Computed values

r2SCAN+rVV10 gives a-SiO2-Al2O3-HfO2 (molar ratio 45.5:19.8:34.7) (remark: a learned potential made the glass) a harmonic heat capacity at 500 K of 0.581 J/(g K) and a harmonic heat capacity at 600 K of 0.612 J/(g K).
r2SCAN+rVV10 predicts that amorphous lanthanum silicon zirconium oxide (La0.59Si0.3Zr0.11O1.705) (remark: a learned potential made the glass) has a harmonic heat capacity at 100 K of 0.187 J/(g K), a harmonic heat capacity at 150 K of 0.266 J/(g K), a harmonic heat capacity at 200 K of 0.323 J/(g K), a harmonic heat capacity at 250 K of 0.366 J/(g K), a harmonic heat capacity at 300 K of 0.397 J/(g K) and a harmonic heat capacity at 400 K of 0.440 J/(g K).
r2SCAN+rVV10 gives amorphous boron silicon yttrium zinc oxide (B0.58Si0.18Y0.18Zn0.06O1.56) (remark: a learned potential made the glass) a harmonic heat capacity at 500 K of 0.867 J/(g K) and a harmonic heat capacity at 600 K of 0.927 J/(g K).
r2SCAN+rVV10 gives amorphous hafnium aluminum oxide (Hf0.53Al0.47O1.765) (remark: a learned potential made the glass) a harmonic heat capacity at 100 K of 0.132 J/(g K), a harmonic heat capacity at 150 K of 0.208 J/(g K), a harmonic heat capacity at 200 K of 0.272 J/(g K), a harmonic heat capacity at 250 K of 0.323 J/(g K), a harmonic heat capacity at 300 K of 0.361 J/(g K) and a harmonic heat capacity at 400 K of 0.412 J/(g K).
r2SCAN+rVV10 predicts that amorphous Si79B21 oxide (remark: a learned potential made the glass; the cells have voids) has a harmonic heat capacity at 500 K of 1.01 J/(g K) and a harmonic heat capacity at 600 K of 1.08 J/(g K).
r²SCAN predicts that amorphous Fe-B-Co-Ta (27 at.% B, 15 at.% Co and 13 at.% Ta, balance Fe) (remark: a learned potential made the glass) has a harmonic heat capacity at 100 K of 0.181 J/(g K), a harmonic heat capacity at 150 K of 0.251 J/(g K), a harmonic heat capacity at 200 K of 0.295 J/(g K), a harmonic heat capacity at 250 K of 0.325 J/(g K), a harmonic heat capacity at 300 K of 0.344 J/(g K) and a harmonic heat capacity at 400 K of 0.368 J/(g K).
r2SCAN+rVV10 gives amorphous Al70B25Zr5 oxide (remark: a learned potential made the glass) a harmonic heat capacity at 100 K of 0.227 J/(g K), a harmonic heat capacity at 150 K of 0.393 J/(g K), a harmonic heat capacity at 200 K of 0.540 J/(g K), a harmonic heat capacity at 250 K of 0.663 J/(g K), a harmonic heat capacity at 300 K of 0.763 J/(g K) and a harmonic heat capacity at 400 K of 0.906 J/(g K).
r2SCAN+rVV10 gives amorphous Ge30Sb21Se26S23 (remark: a learned potential made the glass) a harmonic heat capacity at 500 K of 0.324 J/(g K) and a harmonic heat capacity at 600 K of 0.326 J/(g K).